First-principles data

Rh (0001) surface [R-3m], slab thickness = 4.4 Å
functional: r2SCAN+SOC
work function φ: 5.2 eV
measured: Rh (Fm-3m): work function 4.98 eV (thermionic)

K2Li4SbAs [Pmm2]
functional: r²SCAN
compression modulus: 20 GPa

Ca$_3$Mg$_7$In$_4$ [P-1], neutral Ca antisite on the Mg site (next to 2 Ca, 3 In and 5 Mg), 28-site supercell
functional: TM
average DOS within approximately ±0.4 eV of the Fermi level: 0.503 states/eV per atom

BiYO$_3$ [Pna2$_1$]
functional: GGA-PBEsol
formation energy per atom: -2.5 eV/atom